Simulation summary

scandium aluminum nitride ScAlN2 [P4/nmm, No. 129], (001) biaxial strain, ε = +1.6% / DFT (PBEsol) / calculated direct band gap 0.160 eV
Na3As-type sodium antimonide / HSE06@PBE / calculated direct band gap 1.027 eV; vs observed: band gap 1.1 eV (hexagonal, Na3As type, n-type)
LiAlSi [F-43m] / hybrid DFT (HSE06) / calculated direct band gap 2.299 eV
cubic silver(I) oxide [Pn-3m, No. 224] / r2SCANh / calculated direct band gap 0.968 eV; vs observed: band gap 1.46 eV
zinc blende ZnS, under uniaxial strain of -3% in the [001] direction / HSE06@PBE / calculated direct band gap 3.336 eV; vs observed: unstrained ZnS (sphalerite, F-43m): band gap 3.67 eV
zinc-blende BeS [F-43m], -3% uniaxial strain along [111] / MS2 / calculated direct band gap 6.062 eV
cadmium zinc sulfide CdZnS2 [P-4m2, No. 115] / rev-vdW-DF2 / calculated direct band gap 1.223 eV
beryllium mercury sulfide BeHgS2 [P3m1, No. 156] / hybrid DFT (HSE06) / calculated direct band gap 1.816 eV
scandium indium nitride ScInN2 [R-3m, No. 166], (10-10) biaxial strain, ε = -1.2% / DFT (r2SCAN) / calculated direct band gap 3.216 eV
rubidium lanthanum sulfide RbLaS2 [R-3m, No. 166] / HSEsol / calculated direct band gap 3.656 eV
AlSb [F-43m], +1.5% uniaxial strain along [111] / GLLB-SC / calculated direct band gap 2.533 eV; vs observed: unstrained AlSb (F-43m): smallest direct gap 2.21 eV (298 K)
InAl2N3 [P3m1] / DFT (r2SCAN) / calculated direct band gap 1.591 eV
Al1 B1 N2 [P3m1, No. 156] / HSE06@PBE / calculated direct band gap 6.532 eV
rock salt barium sulfide, at 1.5 GPa / HSE06@PBE / calculated direct band gap 3.067 eV; vs observed: BaS (NaCl structure, Fm-3m) at ambient pressure: smallest direct gap 3.94 eV (2 K, at X)
potassium telluride [Fm-3m, No. 225], (001) biaxial strain, ε = +1% / GW (G0W0 from PBEsol) / calculated direct band gap 3.665 eV
wurtzite aluminum nitride, at 15 GPa / HSE06@PBE / calculated direct band gap 6.148 eV; vs observed: AlN (P63mc) at ambient pressure: band gap 6.02 eV (298 K, direct)
Al2 Ga1 N1 P2 [Cm, No. 8] / HSE06@PBE / calculated direct band gap 1.205 eV
C [Fd-3m] / DFT (PBEsol) / calculated direct band gap 5.580 eV; vs observed: smallest direct gap 7.3 eV (diamond, Γ25'v to Γ15c)
cadmium sulphide [P6_3mc, No. 186], lattice parameters set to CdSe values / HSE06@PBE / calculated direct band gap 1.765 eV; vs observed: unstrained CdS (hexagonal, P63mc): band gap 2.42 eV
soda niter (sodium nitrate), at 2.5 GPa / DFT (PBE) / calculated direct band gap 3.421 eV
B1 Ga1 P1 Sb1 [P3m1, No. 156] / PBE0@PBE / calculated direct band gap 2.210 eV
potassium yttrium sulfide KYS2 [R-3m, No. 166], (0001) biaxial strain, ε = +0.75% / DFT (r2SCAN) / calculated direct band gap 3.462 eV
half-Heusler HfPtGe [F-43m] / DFT (PBE) / calculated direct band gap 1.336 eV
rock-salt NaCl [Fm-3m], -0.8% uniaxial strain along [110] / GLLB-SC / calculated direct band gap 9.506 eV; vs observed: unstrained NaCl (NaCl structure, Fm-3m): band gap 8.6 eV